Crystal  Symmetry  Method  Remark  Formation energy [eV per atom]
trigonal Zr3Co2NiSi3  P3m1  BEEF-vdW  -  -0.39
tetragonal Ca2Li5Al2  P4/mmm  rSCAN  doubtful: it includes the strain energy of another functional's geometry  -0.02
tetragonal Ti2CoSi2  P4/mbm  PBEsol  -  -0.83
tetragonal TaRhPtZn  I-4m2  r2SCAN  -  -0.66
orthorhombic CsMg2Cd2As3  Pmmm  r2SCAN  -  -0.61
rhombohedral KCd2Mg2As3  R-3m  r2SCAN-L  doubtful: it includes the strain energy of another functional's geometry  -0.52
monoclinic Re3Fe2Co3  Pm  r2SCAN  doubtful: it includes the strain energy of another functional's geometry  0.19
tetragonal Pb2SnS2Te  I4/mmm  HSE06  doubtful: it includes the strain energy of another functional's geometry  -0.41